{"formula": "the reaction CHCCH* → CHC* + CH* on Mo(321)", "xc": "harmonic transition-state theory on RPBE//rev-vdW-DF2", "log₁₀ of the forward rate constant kf (s⁻¹) at 200 °C": 5.2, "log₁₀ of the forward rate constant kf (s⁻¹) at 300 °C": 6.6, "log₁₀ of the forward rate constant kf (s⁻¹) at 400 °C": 7.7, "log10 of the reverse rate coefficient in s⁻¹ per surface site at 300 °C, for unit coverages of the reacting species": 2.3}
{"formula": "bond cleavage in Mo(OH)Cl4* yielding MoCl4* and OH* on a hexagonal MoSi2(10-11) surface terminated by Si atoms", "xc": "harmonic transition-state theory on RPBE//rev-vdW-DF2", "remark": "the surface itself rearranges", "log₁₀ of the forward rate constant kf (s⁻¹) at 200 °C": 7.4, "log₁₀ of the forward rate constant kf (s⁻¹) at 300 °C": 8.5, "log₁₀ of the forward rate constant kf (s⁻¹) at 400 °C": 9.3, "log10 of the reverse rate coefficient in s⁻¹ per surface site at 300 °C, for unit coverages of the reacting species": 5.7}
{"formula": "SiHCl* ⟶ SiH* + Cl* dissociation on the mixed Ru/Si-terminated (110) facet of RuSi (CsCl type)", "xc": "harmonic transition-state theory on rev-vdW-DF2", "remark": "this method missed its lab check on barriers; the saddle has no imaginary mode on a rigid slab", "log₁₀ of the forward rate constant kf (s⁻¹) at 200 °C": 6.7, "log₁₀ of the forward rate constant kf (s⁻¹) at 300 °C": 7.7, "log₁₀ of the forward rate constant kf (s⁻¹) at 400 °C": 8.4, "log10 of the reverse rate coefficient in s⁻¹ per surface site at 300 °C, for unit coverages of the reacting species": 12.1}
{"formula": "CH2NC + O → CHNC + OH reaction with all species adsorbed on Ru(0001)", "xc": "harmonic transition-state theory on RPBE//rev-vdW-DF2", "log10 of the forward rate constant in site⁻¹ s⁻¹ at 200 °C and unit coverages": -4.8, "log10 of the forward rate constant in site⁻¹ s⁻¹ at 300 °C and unit coverages": -1.7, "log10 of the forward rate constant in site⁻¹ s⁻¹ at 400 °C and unit coverages": 0.4, "log10 of the reverse rate coefficient in s⁻¹ per surface site at 300 °C, for unit coverages of the reacting species": 4.7}
{"formula": "reaction Ir(C2H4)2(Cp)* + H* → Ir(C2H4)2* + CpH* on Si-terminated IrSi(011) (axes b < a < c)", "xc": "harmonic transition-state theory on RPBE//rev-vdW-DF2", "remark": "an adsorbed state has a lower form, perhaps behind a barrier; the path may rise further; only an estimate, as no saddle converged", "log10 of the forward rate constant in site⁻¹ s⁻¹ at 200 °C and unit coverages": 0.0, "log10 of the forward rate constant in site⁻¹ s⁻¹ at 300 °C and unit coverages": 2.5, "log10 of the forward rate constant in site⁻¹ s⁻¹ at 400 °C and unit coverages": 4.2}
{"formula": "NH2 + O → NH + OH reaction with all species adsorbed on Rh(211)", "xc": "harmonic transition-state theory on r2SCAN+rVV10//rev-vdW-DF2", "remark": "the same calculation in rev-vdW-DF2 missed its lab check on barriers; the slab's lower magnetic state isn't used", "log10 of the forward rate constant in site⁻¹ s⁻¹ at 200 °C and unit coverages": 2.4, "log10 of the forward rate constant in site⁻¹ s⁻¹ at 300 °C and unit coverages": 4.2, "log10 of the forward rate constant in site⁻¹ s⁻¹ at 400 °C and unit coverages": 5.4, "log10 of the reverse rate coefficient in s⁻¹ per surface site at 300 °C, for unit coverages of the reacting species": 4.2}
{"formula": "surface reaction Al(CH3CH(CH2)CH3)(CH2CHCH2)(ads) → Al(CH2CHCH2)(ads) + CH3CH(CH2)CH3(ads) on NiAl(110), Al/Ni-terminated", "xc": "harmonic transition-state theory on optB88-vdW//rev-vdW-DF2", "remark": "the same calculation in rev-vdW-DF2 missed its lab check on barriers", "log₁₀ of the forward rate constant kf (s⁻¹) at 200 °C": 5.6, "log₁₀ of the forward rate constant kf (s⁻¹) at 300 °C": 6.8, "log₁₀ of the forward rate constant kf (s⁻¹) at 400 °C": 7.7, "log10 of the reverse rate coefficient in s⁻¹ per surface site at 300 °C, for unit coverages of the reacting species": 11.4}
{"formula": "BCl* dissociation to B* and Cl* on the Ni(111) surface", "xc": "harmonic transition-state theory on rev-vdW-DF2", "remark": "this method missed its lab check on barriers", "log₁₀ of the forward rate constant kf (s⁻¹) at 200 °C": -0.5, "log₁₀ of the forward rate constant kf (s⁻¹) at 300 °C": 1.7, "log₁₀ of the forward rate constant kf (s⁻¹) at 400 °C": 3.3, "log10 of the reverse rate coefficient in s⁻¹ per surface site at 300 °C, for unit coverages of the reacting species": 6.4}
{"formula": "conversion of the ring species cyclo[CH2CH2CH2CH2CH2CH]* to cyclo[CH2CH2CH2CH2CHCH]* with release of H* onto Ir(111)", "xc": "harmonic transition-state theory on rev-vdW-DF2", "remark": "this method missed its lab check on barriers", "log₁₀ of the forward rate constant kf (s⁻¹) at 200 °C": 7.8, "log₁₀ of the forward rate constant kf (s⁻¹) at 300 °C": 8.8, "log₁₀ of the forward rate constant kf (s⁻¹) at 400 °C": 9.6, "log10 of the reverse rate coefficient in s⁻¹ per surface site at 300 °C, for unit coverages of the reacting species": 6.6}
{"formula": "SiH4* + Cl* → SiH3* + HCl* on the Si-terminated PtSi(011) surface (b < a < c)", "xc": "harmonic transition-state theory on rev-vdW-DF2", "remark": "this method missed its lab check on barriers; a lower path, on which other bonds change too, may exist", "log10 of the forward rate constant in site⁻¹ s⁻¹ at 200 °C and unit coverages": -2.2, "log10 of the forward rate constant in site⁻¹ s⁻¹ at 300 °C and unit coverages": 0.2, "log10 of the forward rate constant in site⁻¹ s⁻¹ at 400 °C and unit coverages": 1.9, "log10 of the reverse rate coefficient in s⁻¹ per surface site at 300 °C, for unit coverages of the reacting species": 5.6}
{"formula": "the reaction CH3CH2OH* → CH3CHOH* + H* on Cu(111)", "xc": "harmonic transition-state theory on r2SCAN+rVV10//rev-vdW-DF2", "remark": "the same calculation in rev-vdW-DF2 missed its lab check on barriers", "log₁₀ of the forward rate constant kf (s⁻¹) at 200 °C": -0.3, "log₁₀ of the forward rate constant kf (s⁻¹) at 300 °C": 2.0, "log₁₀ of the forward rate constant kf (s⁻¹) at 400 °C": 3.5, "log10 of the reverse rate coefficient in s⁻¹ per surface site at 300 °C, for unit coverages of the reacting species": 8.4, "log10 of the reactive sticking coefficient at 300 °C": -8.5}
{"formula": "the reaction SiF2N(CH3)2* → N(CH3)2* + SiF2* on Si-terminated C54-TiSi2(111)", "xc": "harmonic transition-state theory on r2SCAN+rVV10//rev-vdW-DF2", "remark": "the same calculation in rev-vdW-DF2 missed its lab check on barriers", "log₁₀ of the forward rate constant kf (s⁻¹) at 200 °C": 4.8, "log₁₀ of the forward rate constant kf (s⁻¹) at 300 °C": 6.5, "log₁₀ of the forward rate constant kf (s⁻¹) at 400 °C": 7.6, "log10 of the reverse rate coefficient in s⁻¹ per surface site at 300 °C, for unit coverages of the reacting species": 10.7}